Simulation summary

DFT-r2SCAN run on CoAgCl3, neutral Cl vacancy defect (Vac_Cl) (site 1 of 3) in a sheet, 20 atoms per supercell (remark: not the ground state; doubtful) finished: ionization potential = 6.1 eV
DFT-r2SCAN run on orthorhombic Ga2STe2 (100) surface (Imm2, orthorhombic), 10.3 Å thick layer finished: ionization potential = 5.6 eV
HSE12+SOC run on orthorhombic CoBiO3 (001) surface (Pnma, orthorhombic), 10.6 Å thick layer finished: ionization potential = 5.3 eV
optB86b-vdW run on monoclinic Sb2Te5 (C2/m, monoclinic), freestanding sheet, 2-layer stack finished: ionization potential = 5.1 eV
DFT-PBEsol run on ZrS2Br2, freestanding sheet finished: ionization potential = 6.1 eV
DFT-HSE06 run on tetragonal Si3Ge2Sn (100) surface (I-4m2, tetragonal), 6.0 Å thick hydrogen-passivated film finished: ionization potential = 4.8 eV
MS0 run on tetragonal ZrGeO4 (110) surface (I41/amd, tetragonal), 11.9 Å thick layer finished: ionization potential = 8.0 eV
DFT-HSE06 run on LiLuTe2 (R-3m), (11-20) surface, 18.9 Å film finished: ionization potential = 5.3 eV
HSEsol run on orthorhombic Hg3STe2 (010) surface (Imm2, orthorhombic), 6.7 Å thick layer finished: ionization potential = 5.6 eV
DFT-r2SCAN run on monoclinic MgCaF4 (110) surface (C2/c, monoclinic), 9.6 Å thick layer finished: ionization potential = 7.6 eV
HSE06+D3(BJ) run on monoclinic SnZrHf2S8 (Pm, monoclinic), freestanding sheet, 2-layer stack finished: ionization potential = 7.1 eV
HSEsol+SOC run on CaY2Se4 (Imma), (110) surface, 8.7 Å film finished: ionization potential = 5.7 eV
HISS run on CsRbPdSe2 (Imm2), (100) surface, 15.3 Å film finished: ionization potential = 2.7 eV
DFT-r2SCAN run on MgBe2S3 (Cc), (010) surface, 16.4 Å film finished: ionization potential = 6.3 eV
DFT-HSE06 run on tetragonal AuCs2Br7 (100) surface (I4/mmm, tetragonal), 4.0 Å thick layer finished: ionization potential = 6.5 eV
HSE03 run on Sn2NiF6 (P-3), (10-10) surface, 20.3 Å film finished: ionization potential = 6.9 eV